{"formula": "Mo4SiC2P", "sg": "#187", "xc": "v2-sregTM", "electronic density of states near the Fermi level (within about 0.2 eV) [states/eV per atom]": 0.636}
{"formula": "Ti4AuAsO2", "sg": "P-6m2", "xc": "revTPSS", "electronic density of states near the Fermi level (within about 0.2 eV) [states/eV per atom]": 0.463}